{"formula": "α-quartz SiO₂", "case": "tin incorporated on the silicon sublattice adjacent to fluorine incorporated on the oxygen sublattice, charge-state-specific ground-state geometry", "xc": "HSE06 hybrid DFT", "remark": "not checked against measurements", "(+/0) charge transition level above the VBM [eV]": 3.66, "rate of change with pressure of ET − EV for the (+1/0) level [meV/GPa]": 174, "pressure coefficient of EC − ε(+1/0) [meV/GPa]": -69}
{"formula": "Ta adatom on freestanding pristine h-BN monolayer, biaxially stretched by 6%", "case": "as adsorbed", "xc": "r2SCAN+rVV10", "remark": "this method missed its lab check", "atom-to-midplane distance of the sheet [Å]": 1.82}